Simulation summary

formula; space group; case; method; remark; result
LaNiGeN(1 0 0) slab; P4/nmm; 5.7 Å film; r²SCAN+rVV10; -; DOS near EF (about ±0.2 eV) 0.473 states/eV per atom
Hf-Ta compound Hf₇Ta; Im-3m; -; HSE06; doubtful: the cell and its end members may not have kept one structure; enthalpy of mixing ΔH_mix with respect to pure Im-3m tantalum and Im-3m hafnium 45.59 meV atom⁻¹
LuSeO₃F(0 1 0) slab; P2₁/m; 13.8 Å film; PBEsol; -; VBM depth below vacuum 6.81 eV
ZrTa₃Al₂C₂ (zirconium tantalum aluminum carbide); P3m1; (11-20) slab, 4.7 Å film; HSE06; -; DOS near EF (about ±0.2 eV) 0.426 states/eV per atom
BeTlSbCl₆; P3; -; r²SCAN+rVV10; -; volume per atom 27.2 Å3/atom
Rb₂KAt₃(11-20) slab; P-3m1; 10.4 Å film; BEEF-vdW; -; calculated lowest direct bandgap 2.634 eV
Zr-Ag-Al compound ZrAgAl; -; (001)-oriented film, about 11 Å thick (on the ordered crystal's own axes), with Cu for the outermost Ag; PBEsol; -; DOS near EF (about ±0.2 eV) 0.632 states/eV per atom
Ca2CuFeO3S; -; (100) film, about 8 Å thick, with Mn for the outermost Fe; r²SCAN; doubtful: so small a gap may close between the k-points; calculated band gap 0.07 eV
LiAgF₂ (lithium silver fluoride); P4/mmm; -; HSE06@PBE; -; calculated band gap 2.07 eV
SrPtAs; I41md; Ca substituting for Sr, 1 in 10; r²SCAN; -; substitution energy E_sub 0.10 eV
NbWS₃Se; -; Sb incorporated on the Se sublattice in a sheet, 1 in 6; r²SCAN-L; doubtful; work function 5.80 eV
Nb-Pd-Cu compound NbPdCu₄; F-43m; Mn incorporated on the Nb sublattice, 1 in 4; SOGGA; -; "DOS near EF (about ±0.4 eV) 0.515 states/eV per atom; near-EF spin polarization -0.18 %; total magnetization of the cell 4.177 μB; maximum spin magnetic moment on a single atom 3.932 μB"